r2SCAN predicts that Zr4Au2In5 [P2/m] has a stiffness matrix element C46 of 4.3 GPa.
r2SCAN predicts that FrTaB2O6 [Pmn21] has a stiffness matrix element C11 of 236 GPa, a stiffness matrix element C12 of 59.7 GPa, a stiffness matrix element C13 of 119 GPa, a stiffness matrix element C22 of 114 GPa, a stiffness matrix element C23 of 53.4 GPa and a stiffness matrix element C33 of 231 GPa.
r2SCAN gives Ca2RhIr3Si4 [P-4m2] a stiffness matrix element C11 of 215 GPa, a stiffness matrix element C12 of 137 GPa, a stiffness matrix element C13 of 131 GPa, a stiffness matrix element C33 of 213 GPa, a stiffness matrix element C44 of 52.9 GPa and a stiffness matrix element C66 of 72.9 GPa.
r²SCAN+rVV10 gives C2H6N6O2 [Cc] a stiffness matrix element C44 of 20.7 GPa, a stiffness matrix element C55 of 10.0 GPa, a stiffness matrix element C66 of 9.4 GPa, a stiffness matrix element C15 of 0.1 GPa, a stiffness matrix element C25 of 9.0 GPa and a stiffness matrix element C35 of 12.0 GPa.
r2SCAN gives Cu2MnAlSe4 [I-4] a stiffness matrix element C16 of 0.5 GPa.
r2SCAN gives MgTi5N6 [C2/m] a stiffness matrix element C44 of 205 GPa, a stiffness matrix element C55 of 204 GPa, a stiffness matrix element C66 of 202 GPa, a stiffness matrix element C15 of -10.0 GPa, a stiffness matrix element C25 of 16.4 GPa and a stiffness matrix element C35 of -0.3 GPa.
r2SCAN gives LaPtZnGa2 [Imm2] a stiffness matrix element C44 of 44.0 GPa, a stiffness matrix element C55 of 40.6 GPa and a stiffness matrix element C66 of 28.0 GPa.
r2SCAN gives ordered ZnGa0.5Al1.5 [C2/m] a stiffness matrix element C46 of -0.7 GPa.